DFT results

GGA-PBEsol run on TiRh8 intermetallic (space group I4/mmm, No. 139), (110) slab, slab thickness = 17.1 Å finished: mean density of states in a window of roughly ±0.2 eV centred on E_F = 1.362 states/eV per atom
LDA+U+SOC run on lithium nickel oxide Li2NiO2 (space group P-3m1, No. 164), (0001) slab, slab thickness = 4.9 Å finished: conduction band minimum below the vacuum level = 1.40 eV
HSE run on Ca2SiO4 (C2S) (space group C2/c, No. 15), (010) slab, slab thickness = 11.0 Å finished: computed energy band gap = 5.15 eV
r²SCAN run on 4H-zinc(II) sulfide (space group P63mc, No. 186), substitutional platinum impurity at the zinc site (Pt_Zn) (site 1 of 2), 1 out of 16 finished: unit cell dimension a = 3.820 Å, unit-cell parameter c = 12.44 Å, ⟨d_NN⟩ (dopant site, 4-fold coordination) = 2.373 Å, ΔV_atom/V_atom = 0.334 %
HSE run on Co3PdNi2 (space group P3m1), (11-20) surface, 6.3 Å film finished: computed energy band gap = 0.00 eV
HISS run on Mg4ZnSn3 intermetallic (space group P4/mmm, No. 123) finished: mean density of states in a window of roughly ±0.2 eV centred on E_F = 0.323 states/eV per atom
optB88-vdW run on rhodium zinc antimonide RhZnSb (space group F-43m, No. 216), neutral antimony vacancy (V_Sb), supercell size: 24 atoms, reference: pure elements (remark: doubtful: it includes the strain energy of another functional's geometry) finished: E_form = 2.14 eV
WC run on potassium tungsten sulfide K3WS4 (space group I-43m, No. 217), (001) slab, slab thickness = 19.0 Å finished: computed energy band gap = 0.00 eV
HSE run on Rh2Pd13 intermetallic (space group P-1, No. 2), substitutional gold impurity at the rhodium site (Au_Rh), 1 out of 4 (remark: doubtful) finished: total spin moment m_s of the cell = 15.83 μB, highest spin moment of any atom = 1.669 μB
DFT-LDA run on 6H-Ta2Ba4O9 (space group P63/m, No. 176), substitutional bismuth impurity at the barium site (Bi_Ba) (site 3 of 3), 1 out of 8 (remark: doubtful: it includes the strain energy of another functional's geometry) finished: energy of substitution = 5.44 eV
HSE run on LaNb2Al4 intermetallic (space group I4/mmm, No. 139), (100) slab, slab thickness = 3.5 Å finished: work function φ = 4.38 eV
r²SCAN run on hafnium silicide Hf3Si (space group I-4, No. 82), (100) slab, slab thickness = 10.8 Å finished: avg. NN distance r_NN = 2.711 Å, film thickness measured between the outermost atomic centers = 10.04 Å, shortest interatomic distance = 2.590 Å
r²SCAN+rVV10 run on LaAgInGa intermetallic (space group F-43m, No. 216), (110) slab, slab thickness = 5.0 Å finished: VBM depth below vacuum = 3.43 eV
GGA-PBEsol run on MgSc6Cu5 (space group Cmmm) finished: bulk modulus B_0 = 87 GPa
DFT-LDA run on InSn intermetallic (space group P-6m2, No. 187), (11-20) slab, slab thickness = 9.7 Å (remark: doubtful) finished: mean density of states in a window of roughly ±0.2 eV centred on E_F = 0.589 states/eV per atom
GGA-PBEsol run on MnIr4 intermetallic (space group I4/m, No. 87), (001) slab, slab thickness = 7.6 Å (remark: not the ground state) finished: work function φ = 5.36 eV
HSE run on Ag2H2F5 (space group Immm, No. 71), (010) slab, slab thickness = 7.2 Å finished: mean density of states in a window of roughly ±0.2 eV centred on E_F = 0.247 states/eV per atom
DFT-LDA run on Al4GaP2As3 (space group R3m, No. 160), (11-20) slab, slab thickness = 4.0 Å finished: VBM depth below vacuum = 5.90 eV
HSE run on MgPd6Ag5 intermetallic (space group C2/m, No. 12), neutral palladium vacancy (V_Pd) (next to 7 Ag, 1 Mg and 4 Pd), supercell size: 36 atoms, reference: pure elements (remark: doubtful: it includes the strain energy of another functional's geometry) finished: E_form = 1.14 eV
r²SCAN run on ScZnIn intermetallic (space group P-62m, No. 189), (10-10) slab, slab thickness = 6.6 Å finished: avg. NN distance r_NN = 2.825 Å, film thickness measured between the outermost atomic centers = 5.026 Å, shortest interatomic distance = 2.776 Å
HSE run on AuSn intermetallic (space group Pnma, No. 62), (110) slab, slab thickness = 9.9 Å finished: work function φ = 4.23 eV
r²SCAN run on zirconium titanium niobium nitride Zr2TiNb2N5 (space group I4mm, No. 107) finished: computed energy band gap = 0.00 eV
PET-OMat-S (machine-learned potential) run on indium gallium aluminum phosphide InGa2Al4P7 (space group Imm2, No. 44), neutral phosphorus vacancy (V_P) (site 6 of 7), supercell size: 28 atoms, reference: pure elements finished: E_form = 2.72 eV
GGA-PBEsol run on Co2NiAl intermetallic (space group I-4m2, No. 119), (100) slab, slab thickness = 3.6 Å finished: work function φ = 4.65 eV
r²SCAN+rVV10 run on Mo3B2 (space group P4/mbm), Nb substituting for Mo (12-fold site), 1 in 18 finished: mean density of states in a window of roughly ±0.4 eV centred on E_F = 0.484 states/eV per atom
CAM-B3LYP run on zinc silicate phase II, substitutional carbon impurity at the oxygen site (C_O), 1 out of 16 (remark: doubtful) finished: computed maximum gap around the Fermi energy = 5.843 eV; vs lab value: undoped Zn2SiO4 (willemite, R-3): band gap 5.4 eV
HSE run on SrAl2O4 (space group Ama2), N substituting for O (site 1 of 3), 3.12% N finished: unit cell dimension a = 8.506 Å, unit-cell edge length b = 8.876 Å, unit-cell parameter c = 5.161 Å, ⟨d_NN⟩ (dopant site, 2-fold coordination) = 1.839 Å, ΔV_atom/V_atom = 0.667 %
GGA-PBEsol run on tetragonal germanium phosphide, (110) slab, slab thickness = 12.5 Å (remark: doubtful) finished: work function φ = 4.51 eV
HISS run on RuIr2Co, (100) film, about 8 Å thick ({110} on the underlying tetragonal axes), with Ni for the outermost Ru finished: mean density of states in a window of roughly ±0.2 eV centred on E_F = 0.507 states/eV per atom, spin polarisation near the Fermi level = -4.30 %, highest spin moment of any atom = 2.494 μB
PET-OMAD-S (machine-learned potential) run on Nb2WMo4 (space group Fmm2), (100) surface, 7.9 Å film finished: surface energy = 3.38 J/m^2
HSE03 run on Pt3Al (space group P4/mbm), Bi substituting for Al, 1 in 8 finished: mean density of states in a window of roughly ±0.4 eV centred on E_F = 0.431 states/eV per atom
WC run on Ba2WO3F4 (space group Cc), Se substituting for O (site 3 of 3), 1 in 12 (remark: doubtful: it includes the strain energy of another functional's geometry) finished: energy of substitution = 4.99 eV